Task: estimate the PBEsol result for cubic UCo4Sn (space group #216).
Answer: cell volume per atom 13 Å³ per atom

Task: estimate the LDA result for RbHg2AlTe4 (space group I222).
Answer: cell volume per atom 34 Å³ per atom

Q: What does PBEsol give for orthorhombic Mg3TeSe2 (space group #71) (+1% equibiaxial strain in (010))?
A: The cell volume per atom is 22 Å³ per atom.

Task: estimate the MACE-MPA-0 (machine-learned potential) result for tetragonal TiCoCu (space group #129).
Answer: cell volume per atom 13 Å³ per atom